- MoOCl* on the Si-terminated hexagonal MoSi2(10-11) surface: rev-vdW-DF2 Mo-O bond length within the adsorbate 2.09 Å